First-principles data

| compound | symmetry | theory | result |
|---|---|---|---|
| TiTa2Pt | P42/mmc | r2SCAN | imaginary part of the interband dielectric function at 3 eV 15; imaginary part of the interband dielectric function at 5 eV 12 |
| La3Pd4Cu2 | C2/m | r2SCAN | imaginary part of the interband dielectric function at 0.5 eV 43; imaginary part of the interband dielectric function at 0.75 eV 32; imaginary part of the interband dielectric function at 1 eV 32; imaginary part of the interband dielectric function at 1.25 eV 18; imaginary part of the interband dielectric function at 1.5 eV 14; imaginary part of the interband dielectric function at 2 eV 15 |